DFT results

Compound & Symmetry & Functional & Heat of formation [eV per atom] \\
\hline
Fe3CoBe16Si4 & P-43m & r2SCAN & -0.15 \\
rhombohedral Ti$_{3}$N & R$\bar{3}$, rhombohedral & r2SCAN & -1.05 \\
cubic SnSr$_{3}$OS$_{4}$ & I$\bar{4}$3m, cubic & r2SCAN & -1.99 \\
monoclinic ZrScAgTe$_{4}$ & P2/m, monoclinic & r2SCAN+rVV10 & -0.98 \\